First-principles data

gaseous Sn(CH3CH(CH3)O)Cl by ωB97X-D3(BJ) => dipole moment 1.73 D